Calculated properties

According to r2SCAN, a free-standing 0.47 nm diameter [100] nanowire of Cu3Al in Pmmn (with the a axis shorter than b, 6 atoms per repeat, as Al2Cu4) (remark: not checked against measurements) has an energy per atom relative to the bulk crystal at 0 K (excess atoms referenced to Al metal) of 1.157 eV per atom and an excess energy normalised by nominal surface area (T = 0 K, extra atoms referred to aluminum metal) of 1.80 J/m2.